Formula, Symmetry, Case, Functional, Remark, Specific surface energy [J/m2], lab value
(112̄0) BLiSe₂ surface, P3m1, 3.5 Å film, PET-MAD-S 1.6 (machine-learned potential), -, -0.2, -
(110) PtRh surface, P4/mmm, 5.8 Å film, PBEsol, -, 2.5, -
(100) MgTe₃ surface, P4̄2₁m, 15.5 Å film, rVV10, "doubtful: the cells may differ in a second way, such as a distortion that only some of them made, so their differences needn't come from the stated change", 0.0, -
SnSb (tin antimonide), Pmna, "(100) facet, 12.0 Å film", PBEsol, -, 0.4, -
InAlO3, R3m, "(11-20) surface, 9.7 Å film", PBEsol, -, 1.4, -
InGa2P3, Imm2, "(010) surface, 17.7 Å film", PET-MAD-S 1.6 (machine-learned potential), -, 0.8, -
NbC (niobium(IV) carbide), P6₃/mmc, "(0001) facet, 4.4 Å film", RPBE, -, 1.7, NbC (Fm-3m): mean surface energy 2.35 J/m²
(0001) AlGaO₃ surface, R3̄, 13.4 Å film, MACE-MPA-0 (machine-learned potential), -, 1.0, -
(112̄0) K₂PtSi₂ surface, P3̄m1, 5.7 Å film, PBEsol, doubtful: it includes the strain energy of another functional's geometry, 0.2, -
(001) Ge₆NbTa₂ surface, C222, 20.4 Å film, MACE-MPA-0 (machine-learned potential), -, 1.5, -
(112̄0) SSe₂Te₂Zn₅ surface, R3m, 8.1 Å film, SevenNet-0+D3(BJ) (machine-learned potential), -, 0.5, -
(100) orthorhombic platinum monosilicide surface, -, 5.6 Å film, PBE, doubtful: it includes the strain energy of another functional's geometry, 1.5, -
(100) CdS₅Zn₄ surface, I4̄m2, 3.9 Å film, PET-OMAD-S (machine-learned potential), -, 0.4, -
(101̄0) Cl₂KTl surface, P3̄m1, 15.0 Å film, LDA, doubtful: it includes the strain energy of another functional's geometry, 0.2, -
(001) GeSi₅Ta₃ surface, C2, 13.3 Å film, PBEsol, doubtful: it includes the strain energy of another functional's geometry, 2.6, -
(100) Ga₂InPSb₂ surface, I4̄m2, 8.5 Å film, PBEsol, -, 0.5, -
(112̄0) C₄Nb₃Zr surface, R3̄m, 4.8 Å film, PBEsol, -, 3.5, -
HfTiCSi, Pmc21, "(010) surface, 9.6 Å film", r²SCAN, doubtful: it includes the strain energy of another functional's geometry, 2.1, -
(001) rock-salt titanium mononitride surface, Fm3̄m, 4.2 Å film, r²SCAN, doubtful: it includes the strain energy of another functional's geometry, 1.5, -
(101̄0) N₂TiZr surface, R3̄m, 5.4 Å film, PET-OMAD-S (machine-learned potential), -, 2.9, -
(112̄0) CaCdF₄ surface, R3̄m, 7.6 Å film, PBE, doubtful: it includes the strain energy of another functional's geometry, 0.5, -
(100) CoFeMn surface, Fmm2, 5.5 Å film, PBEsol, doubtful, 2.7, -
brezinaite (Cr3S4), C2/m, "(001) surface, 10.8 Å film", PW91, -, 1.4, -
(010) Hf₃O₈W surface, Cmmm, 3.5 Å film, MACE-MPA-0 (machine-learned potential), -, 1.3, -